Compound; System; Theory; Remark; Grafting energy per molecule from the vapour onto the ungrafted surface (favourable when negative) [eV]; SAM formation energy per area vs the unfunctionalized surface and gas-phase precursor (favorable when negative) [eV/nm²]; Bare-substrate work function [eV]
bare (111)-oriented copper surface; ordered monolayer of the alkyne C10H18 (R-C≡CH → RCC* + ½ H2, R = octyl), 3.64 molecules per nm², 1 per cell; rev-vdW-DF2; not checked against measurements; -1.31; -4.8; 5.07